First-principles data

compound & symmetry & case & theory & remark & result & experimental value \\
\hline
NiO2 & R-3m & +2.4% (0001) biaxial strain, out-of-plane dimension fixed & LDA & - & calculated smallest direct gap 1.018 eV & - \\
CHfSiO6 & P1 & under biaxial strain of +1% in the (100) plane & PBE & - & mean electron mass 1.89 electron masses & - \\
diamond (C) & - & - & revPBE & - & calculated band gap 4.24 eV & band gap = 5.3 eV (diamond, 0 K) \\
Al3B5N8 & C2 & - & PET-OMat-S (machine-learned potential) & - & volume 9.0 Å³ per atom & - \\
Hf3Si3N8 & Pm & - & PBE & - & mean electron mass 0.64 electron masses & - \\
SnGe2SiO8 & Imm2 & 4 GPa & LDA & - & calculated smallest direct gap 2.215 eV & - \\
ω-Hf & - & - & PET-OMat-S (machine-learned potential) & without LO-TO splitting & top optical phonon 105 cm⁻¹ & - \\
VC & P63/mmc & - & LAK & - & density of states within about 0.2 eV of the Fermi level 0.664 states/eV per atom; mean Fermi velocity 3.786 10⁵ m/s & - \\
ZrGeO4 & Pmmn & - & LDA & - & hole mass (harmonic mean over directions) 1.425 m_e & - \\
WC-type NbN & - & under biaxial strain of -2.4% in the (0001) plane & MACE-MPA-0 (machine-learned potential) & without LO-TO splitting & top optical phonon 588 cm⁻¹ & - \\
Hf3Ge3N8 & R3 & - & SevenNet-0 (machine-learned potential) & - & shear modulus (Hill average) 40.05 GPa; Young's modulus (Hill average) 110.7 GPa; elastic constant C11 198.7 GPa; elastic constant C12 117.7 GPa; elastic constant C13 136.2 GPa; elastic constant C33 254.2 GPa & - \\
ZrSnS4 & P2/m & [001] axis strained uniaxially by +2% & PET-OMAD-S+D3(BJ) (machine-learned potential) & - & lowest optical phonon at the zone centre (negative if imaginary) 56.65 cm⁻¹ & - \\
NaSrSn2O6 & Cmmm & - & PBE & - & density of states within about 0.2 eV of the Fermi level 0.604 states/eV per atom & - \\
Dy11Co4SnGe5 & Cm & - & PBE & - & energy of formation -0.65 eV per atom & - \\
In2O2ClBr & Pmm2 & - & SevenNet-0+D3(BJ) (machine-learned potential) & - & bulk modulus 27 GPa & - \\
Pb2SnTiO6 & P4mm & 6 GPa & LAK & - & volume 13.0 Å³ per atom & - \\
HfTiSi2 & Pmmm & - & r2SCAN & - & density of states within about 0.2 eV of the Fermi level 0.454 states/eV per atom; mean Fermi velocity 4.879 10⁵ m/s & - \\
ScGa2BN4 & P3m1 & - & r2SCAN & - & hole mass (harmonic mean over directions) 0.802 m_e & - \\
Zn2SSe & P3m1 & - & Stillinger-Weber (force field) & - & volume 21.4 Å³ per atom & - \\
Ta8Nb2B5 & C2/m & - & r²SCAN+rVV10 & - & energy of formation -0.41 eV per atom & - \\
ZrTiO4 & P4/nbm & - & PBE & - & volume 10.8 Å³ per atom & - \\
Mg3ZnS4 & Pm-3m & under biaxial strain of -0.75% in the (001) plane & PBEsol & - & energy relative to the unstrained cell 1.233 meV/atom; mean in-plane stress, positive in tension -1.321 GPa & - \\
Ge2SSe3 & C2 & - & LAK & - & calculated smallest direct gap 2.568 eV & - \\
Zr3TiO8 & Amm2 & 12 GPa & HSEsol & - & calculated band gap 4.36 eV & - \\